Computed values

α-cristobalite SiO2(101) with 4.9 single silanols per nm², band of the O-H stretch of OH bonded to Si (one mode per cell) at the reacting site before the step Sn-O-H* + HfCl4 → Sn-O-HfCl3* + HCl (earlier: SnCl4 binds at O-H and loses Cl as HCl, then H2O replaces the grafted group's Cl with OH, releasing HCl (three times)), 1.6 nm² cell
functional: PBEsol
remark: such values missed their lab check in r2SCAN+rVV10
ν̃_harm: 3688 cm⁻¹